Simulation summary

* tetragonal BaLaSb [I4/mmm, #139]: r2SCAN+rVV10 (remark: metallic, and in good metals electrons carry most of the heat) Pugh ratio (K/G) 2.00, v$_l$ 3.14 km s⁻¹, sound velocity v$_T$ (shear mode) 1.72 km s⁻¹, Debye-averaged speed of sound 1.92 km s⁻¹, Debye temp. 170 K, κ$_{min}$ 0.32 W/mK
* NdMn4Al8 [I4/mmm]: DFT (r2SCAN) (remark: metallic, and in good metals electrons carry most of the heat) Pugh ratio (K/G) 1.19, v$_l$ 6.48 km s⁻¹, sound velocity v$_T$ (shear mode) 4.08 km s⁻¹, Debye-averaged speed of sound 4.49 km s⁻¹, Debye temp. 532 K, κ$_{min}$ 1.3 W/mK
* tetragonal Ca$_5$In$_2$Sn [I4/mcm, #140]: DFT (r2SCAN) (remark: metallic, and in good metals electrons carry most of the heat) Pugh ratio (K/G) 1.69, v$_l$ 3.92 km s⁻¹, sound velocity v$_T$ (shear mode) 2.25 km s⁻¹, Debye-averaged speed of sound 2.50 km s⁻¹, Debye temp. 234 K, κ$_{min}$ 0.46 W/mK
* monoclinic In$_2$MnSe$_6$Zr$_2$ [C2/m, #12]: r2SCAN+rVV10 Pugh ratio (K/G) 1.53, v$_l$ 3.54 km s⁻¹, sound velocity v$_T$ (shear mode) 2.09 km s⁻¹, Debye-averaged speed of sound 2.32 km s⁻¹, Debye temp. 232 K, κ$_{min}$ 0.49 W/mK